Sc₂Ru₂GeSi [Pmn2₁, #31] was studied in LAK (remark: doubtful: it includes the strain energy of another functional's geometry), where its E_form equals -0.8 eV per atom. Within PBE+D3(BJ), TaReS₂Se₂ [P6̄m2, #187] is found to have an E_form of -0.7 eV per atom. MnRu₃ [Cmmm, #65] was studied in DFT (PBE), where its E_form equals 0.4 eV per atom. Hg8S7Se [P3m1] was studied in SevenNet-l3i5 (machine-learned potential), where its E_form equals -0.1 eV per atom. Within DFT-LDA, GeSSe [P3m1, #156] is found to have an E_form of -0.3 eV per atom. Within PBE+D3(BJ), Bi₂OSCl₂ [P4̄m2, #115] is found to have an E_form of -0.9 eV per atom. Pb₅ZnS₄Se₂ [C2/m, #12] was studied in SevenNet-l3i5 (machine-learned potential), where its E_form equals -0.5 eV per atom. BaAg2Se2 [P-3m1] was studied in AM05, where its E_form equals -0.9 eV per atom. Experimentally, Al2SiO5 (sillimanite, Pnma) has a formation enthalpy of -2584 kJ/mol (298 K, optimised to fit calorimetry and reversal experiments, calorimetry plus phase equilibria). Al₂SiO₅ [Cmcm, #63] was studied in DFT (PBE), where its E_form equals -2.8 eV per atom. KBiO₂ [R3̄m, #166] was studied in SevenNet-l3i5 (machine-learned potential), where its E_form equals -1.3 eV per atom. HfNbSi4 [Amm2] was studied in BLYP (remark: doubtful: it includes the strain energy of another functional's geometry), where its E_form equals -0.2 eV per atom. PtSeTe [P3m1] was studied in r²SCAN+rVV10, where its E_form equals -0.4 eV per atom. SnCdO₂ [P4mm, #99] was studied in rev-vdW-DF2, where its E_form equals -1.1 eV per atom. Within DFT (PBEsol), YLuCl₆ [P6̄, #174] is found to have an E_form of -2.3 eV per atom. Ca₃ZnO₄ [R3̄m, #166] was studied in DFT-LDA, where its E_form equals -2.8 eV per atom. Within DFT (PBE), BaSrRuTiO₆ [P4/nmm, #129] is found to have an E_form of -2.4 eV per atom. In₄Sn₃Pb [I4̄2m, #121] was studied in PBE+D3 (remark: doubtful: it includes the strain energy of another functional's geometry), where its E_form equals 0.0 eV per atom. Within DFT-LDA, Hf2ZrGeO8 [P2/m] (remark: doubtful: it includes the strain energy of another functional's geometry) is found to have an E_form of -3.3 eV per atom. Mn₃Cu₃CdAl₅ [P4mm, #99] was studied in MACE-MPA-0 (machine-learned potential), where its E_form equals -0.2 eV per atom. Ba₂CoBiO₆ [I4/mmm, #139] was studied in PBE+U, where its E_form equals -2.1 eV per atom. Mn₂Co₃Ni₃ [P4̄m2, #115] was studied in DFT (PBEsol), where its E_form equals 0.0 eV per atom. NaSr₂O₆I [Fm3̄m, #225] was studied in MACE-MPA-0 (machine-learned potential), where its E_form equals -1.9 eV per atom. Within TPSS, W₂MoO₉ [P4/mmm, #123] (remark: doubtful: it includes the strain energy of another functional's geometry) is found to have an E_form of -2.0 eV per atom. B₂NSb [P6̄m2, #187] was studied in DFT-LDA (remark: doubtful: it includes the strain energy of another functional's geometry), where its E_form equals 1.6 eV per atom.